First-principles data

Task: estimate the DFT (r2SCAN) result for extra O atom at an interstitial site in an Ru(0001)/a-HfO₂/Ru(0001) sandwich (1.5 Å from the electrode's outer plane at interface 2, 10.5×10¹³ per cm²) (remark: one site in one model; only its sign was checked against measurements).
Answer: shift of the electron barrier (positive if the effective work function rises) 0.05 eV

Q: What does LAK give for interstitial H in a stack of amorphous HfO2 between W(110) electrodes (1.6 Å from the electrode's outer plane at interface 1, 8.8×10¹³ per cm²) (remark: one site in one model; only its sign was checked against measurements)?
A: The shift of the electron barrier (positive if the effective work function rises) is 0.02 eV.